Simulation summary

r²SCAN run on BeZnS2 [Pmn21, no. 31], (010) surface, film thickness 14.5 Å finished: electron affinity = 2.9 eV
MACE-MPA-0 (machine-learned potential) run on InGaNSb [Pmn21] finished: shear modulus (Hill average) = 20.88 GPa, Young's modulus (Hill average) = 55.75 GPa, Poisson's ratio (Hill average) = 0.335, longitudinal speed of sound in a polycrystal = 3.719 km/s, transverse speed of sound in a polycrystal = 1.851 km/s, elastic Debye temperature = 221.3 K
GGA-PBEsol run on Au8ZnAl2 [P-1], (100) surface, 9.0 Å film (remark: doubtful: the cells may differ in a second way, such as a distortion that only some of them made, so their differences needn't come from the stated change) finished: work function = 4.8 eV
TM run on InGa2AlO6 [R-3], (11-20) surface, 10.3 Å film finished: ionization potential = 7.3 eV
GGA-PBEsol run on Cu2CdSnTe4 [I-42m, no. 121], substitutional molybdenum impurity at the cadmium site (MoCd), on 1 of 4 sublattice sites (remark: doubtful: the moment doesn't fit the electron count, so bands are partly filled on this k-mesh) finished: net spin moment of the cell = 1.315 μB, largest spin moment on one atom = 0.804 μB
r²SCAN+D3(BJ) run on SrSi2-type barium disilicide, substitutional germanium impurity at the silicon site (GeSi), on 1 of 32 sublattice sites finished: calculated gap between filled and empty levels = 0.176 eV
WC run on indium(III) telluride [R-3c, no. 167], (10-11) surface, film thickness 9.2 Å (remark: doubtful: it includes the strain energy of another functional's geometry) finished: surface energy = 0.1 J/m2
GGA-PBEsol run on ordered K0.5Na0.5TlO [Cm, no. 8] finished: transverse speed of sound in a polycrystal = 1.391 km/s, elastic Debye temperature = 165.8 K
r²SCAN run on CsClF2 [C2/m, no. 12], neutral chlorine-site vacancy (VCl), calculated in a cell of 32 atoms finished: net spin moment of the cell = 1 μB, largest spin moment on one atom = 0.294 μB
r²SCAN run on Cs2CaSe2 [Ibam, no. 72] finished: hole mass (harmonic mean over directions) = 1.223 m_e
HSE run on Ba11CaSi24 [R-3m] finished: density of states within about 0.4 eV of the Fermi level = 0.472 states/eV per atom
r²SCAN+SOC run on MnIr2Al4, thin film exposing the (0001) face, thickness t ≈ 13 Å (ordered-cell indices), In substitution at the outermost Al sites finished: density of states within about 0.2 eV of the Fermi level = 0.367 states/eV per atom, largest spin moment on one atom = 3.541 μB, largest orbital moment on one atom, in size = 0.025 μB
r²SCAN run on La3Ni7Cu2 [C2/m], (100) surface, 12.3 Å film finished: work function = 3.4 eV
SG4 run on Ni2Al9 [P21/c], neutral Al-on-Ni antisite, 44-atom cell finished: density of states within about 0.4 eV of the Fermi level = 0.347 states/eV per atom
WC run on BaCrNiAs2 [I-4m2, no. 119], neutral barium-site vacancy (VBa), calculated in a cell of 25 atoms finished: density of states within about 0.4 eV of the Fermi level = 0.452 states/eV per atom, spin polarisation near the Fermi level = 42.00 %, net spin moment of the cell = 8.009 μB, largest spin moment on one atom = 2.092 μB
r²SCAN run on Y2RuFeSi2 [P-4m2, no. 115] finished: density of states within about 0.4 eV of the Fermi level = 0.698 states/eV per atom